Computed values

At the r2SCAN+D3(BJ)-ATM level, a neutral zirconium vacancy (V$_\text{Zr}$) in a sheet of ZrTiI$_{4}$ (supercell of 36 atoms) shows an electron affinity (EA) of 3.93 eV. At the r2SCAN level, the HfSnS$_{3}$Se (110) surface (space group Imm2, No. 44) (t$_{film}$ = 15.6 Å) shows a computed band gap of 0.93 eV. According to PBEsol, YSc$_{6}$Se$_{7}$S (space group P$\bar{4}$m2, No. 115) (middle dopant pair) (remark: doubtful) has a pair association energy (negative favors association) of 0.213 eV. According to rVV10, the (100) surface of TaPd (space group P4/nmm) (8.2 Å film) has a work function of 4.37 eV.